First-principles data

Task: estimate the r²SCAN on r²SCAN+rVV10 geometries result for reacted BF3 (split into BF2 (on Al and N) and F (on Al)) on pristine AlN (10$\bar{1}$0) facet (surface coverage 1.08 nm⁻²) (remark: other products may be lower).
Answer: shift of the vacuum level by the adsorbate (relative to the adsorbate-free surface) 0.69 eV

Q: What does r²SCAN on r²SCAN+rVV10 geometries give for intact adsorbed Mo(NMe2)4 on amorphous HfO2 with 6.7 OH per nm² (coverage 0.84 per nm²) (remark: one small patch, and a learned potential made the glass; a lower magnetic state wasn't used; at best metastable, as a reacted form is lower)?
A: The shift of the vacuum level by the adsorbate (relative to the adsorbate-free surface) is -0.42 eV.

Q: What does r²SCAN on r²SCAN+rVV10 geometries give for intact adsorbed AlMe2(OiPr) on pristine MgO (100) facet (surface coverage 0.71 nm⁻²)?
A: The shift of the vacuum level by the adsorbate (relative to the adsorbate-free surface) is 0.23 eV.

Q: What does r²SCAN on r²SCAN+rVV10 geometries give for reacted SOCl2 (split into Cl2S (with no bond to the surface) and O (on Si)) on Si(100)-(2×1), with one Cl on each dimer atom (coverage 0.85 per nm²) (remark: other products may be lower)?
A: The shift of the vacuum level by the adsorbate (relative to the adsorbate-free surface) is 0.09 eV.

Task: estimate the r²SCAN on r²SCAN+rVV10 geometries result for the adsorbed product of the step O-H* + GaEt3 → O-GaEt2* + C2H6 on hydroxylated rutile SnO2(110), with 4.7 terminal OH and 4.7 bridging OH per nm² (coverage 0.78 per nm²) (remark: the product may have lower forms).
Answer: shift of the vacuum level by the adsorbate (relative to the adsorbate-free surface) -0.11 eV

Task: estimate the r²SCAN on r²SCAN+rVV10 geometries result for the adsorbed product of the step O-H* + PO(OMe)3 → O-PO(OMe)2* + MeOH on α-cristobalite SiO$_2$(101) surface with 4.9 single silanol groups per nm² (surface coverage 0.61 nm⁻²) (remark: the product may have lower forms).
Answer: shift of the vacuum level by the adsorbate (relative to the adsorbate-free surface) -0.18 eV

Q: What does r²SCAN on r²SCAN+rVV10 geometries give for the adsorbed product of the step O-H* + GaMe3 → O-GaMe2* + CH4 on Ge(100)-(2×1), with one OH and one H on each dimer, and every OH on the same side of the row (coverage 0.78 per nm²) (remark: the product may have lower forms)?
A: The shift of the vacuum level by the adsorbate (relative to the adsorbate-free surface) is -0.03 eV.

Q: What does r²SCAN on r²SCAN+rVV10 geometries give for the adsorbed product of the step O-H* + ZnEt2 → O-ZnEt* + C2H6 on Si$_{0.5}$Ge$_{0.5}$(100) with Si–OH and Ge–H on every dimer, alternating sides along the dimer row (surface coverage 0.82 nm⁻²) (remark: one random arrangement of the alloy; the product may have lower forms)?
A: The shift of the vacuum level by the adsorbate (relative to the adsorbate-free surface) is -0.21 eV.

Task: estimate the r²SCAN on r²SCAN+rVV10 geometries result for intact adsorbed H2S on pristine InP (110) facet (surface coverage 0.68 nm⁻²).
Answer: shift of the vacuum level by the adsorbate (relative to the adsorbate-free surface) -0.13 eV

Task: estimate the r²SCAN on r²SCAN+rVV10 geometries result for intact adsorbed HfCp2Cl2 on hydroxylated monoclinic ZrO2(-111), with 4.5 bridging OH per nm² (coverage 0.75 per nm²) (remark: partly dissociated, with a bond stretched by over 18%; at best metastable, as a reacted form is lower; a bond of the surface opens).
Answer: shift of the vacuum level by the adsorbate (relative to the adsorbate-free surface) 0.19 eV